Computed values

Mg6 Te8 Zr1 (space group Fm-3m, No. 225)
functional: r²SCAN
theoretical density: 4.987 g cm⁻³
mean nearest-neighbour distance: 2.955 Å
unit-cell parameter a: 11.88 Å
average distance from the Te site to the atoms in its nearest-neighbour shell: 2.965 Å